Task: estimate the r2SCAN+rVV10 result for Pnma SrHfO3 (010) deposited on Fd-3m Ge (110), fit 4.
Answer: interface separation energy 0.896 J/m², shortest interatomic distance across the interface 1.91 Å and interfacial dipole -1.61 eV

Q: What does r2SCAN+rVV10 give for Au (111) on ZrSiO4 (100) (remark: this method failed a lab check: a work of adhesion's change between two substrates)?
A: The work of interfacial separation per unit area is 0.610 J/m², the work of adhesion (limited to the metal's work of cohesion) is 0.612 J/m² and the wetting angle θ is 120 degrees.

Q: What does r2SCAN+rVV10 give for Fm-3m NdSe (100) deposited on Fm-3m Ag (100)?
A: The interface separation energy is 1.39 J/m², the shortest interatomic distance across the interface is 3.26 Å and the work function difference (NdSe minus Ag) is -1.53 eV.

Q: What does r2SCAN+rVV10 give for Pnma GeSe (001) deposited on F-43m CdSe (110)?
A: The interface separation energy is 0.273 J/m², the shortest interatomic distance across the interface is 2.64 Å and the interfacial dipole is -0.0996 eV.

Q: What does r2SCAN+rVV10 give for R3m ZrCl2 (0001) deposited on P42/mnm MnO2 (100)?
A: The interface separation energy is 0.418 J/m², the shortest interatomic distance across the interface is 3.10 Å and the interfacial dipole is -2.75 eV.

Q: What does r2SCAN+rVV10 give for Ag (111) on LaInO3 (100) (remark: this method failed a lab check: a work of adhesion's change between two substrates)?
A: The work of interfacial separation per unit area is 1.00 J/m², the work of adhesion (limited to the metal's work of cohesion) is 1.00 J/m² and the wetting angle θ is 101 degrees.

Task: estimate the r2SCAN+rVV10 result for Im-3m Li (110) deposited on P6/mmm LaZn5 (11-21), fit 2.
Answer: interface separation energy 1.58 J/m², shortest interatomic distance across the interface 2.51 Å and work function difference (Li minus LaZn5) -0.665 eV

Q: What does r2SCAN+rVV10 give for P-4m2 CdZnTe2(100) [zincblende (110)] on P-3m1 HfSe2(0001)?
A: The interface separation energy is 0.193 J/m², the shortest interatomic distance across the interface is 3.51 Å and the interfacial dipole is -0.0462 eV.

Task: estimate the r2SCAN+rVV10 result for P63/mmc Er (0001) deposited on P63/mmc Ti (0001).
Answer: interface separation energy 3.29 J/m², shortest interatomic distance across the interface 2.90 Å and work function difference (Er minus Ti) -1.25 eV

Task: estimate the r2SCAN+rVV10 result for AgMg (110) on TaN-terminated Ta2N (−12−11).
Answer: work of interfacial separation per unit area 2.34 J/m², work of adhesion (limited to the metal's work of cohesion) 2.18 J/m², wetting angle θ 0 degrees and interfacial distance 2.31 Å

Task: estimate the r2SCAN+rVV10 result for Pnnm FeSe2 (001) deposited on R-3m Sr3V2O8 (01-12), fit 2.
Answer: interface separation energy 0.953 J/m², shortest interatomic distance across the interface 1.95 Å and interfacial dipole 1.62 eV

Q: What does r2SCAN+rVV10 give for Im-3m Ta (110) deposited on C2/m Lu2Si2O7 (110), fit 2 (remark: this method failed a lab check: work of separation)?
A: The interface separation energy is 1.51 J/m².

Q: What does r2SCAN+rVV10 give for I23 Bi12GeO20(110) on Pnma YAlO3(100)?
A: The interface separation energy is 1.17 J/m², the shortest interatomic distance across the interface is 1.88 Å and the interfacial dipole is -0.707 eV.

Q: What does r2SCAN+rVV10 give for P63/mmc Cr2AlC(0001) on I4/mcm Zr2Si(101)?
A: The interface separation energy is 4.05 J/m², the shortest interatomic distance across the interface is 2.32 Å and the work function difference (Cr2AlC minus Zr2Si) is 1.44 eV.

Q: What does r2SCAN+rVV10 give for F-43m BeSe (110) deposited on Ia-3 Sc2O3 (110)?
A: The interface separation energy is 1.74 J/m², the shortest interatomic distance across the interface is 1.56 Å and the interfacial dipole is 2.99 eV.

Task: estimate the r2SCAN+rVV10 result for C2/m Ni3Sn4 (100) deposited on Cmcm CaPtO3 (011) (remark: this method failed a lab check: work of separation).
Answer: interface separation energy 2.54 J/m²